Computed values

r2SCAN+U predicts that CrVO4-type titanium(III) phosphate (space group Cmcm, no. 63) (at T = 600 K) has an a-axis phonon thermal conductivity κph of 10 W m-1 K-1, a lattice thermal conductivity κl in the b direction of 7.3 W m-1 K-1 and a κ_lat (c axis) of 7.5 W m-1 K-1.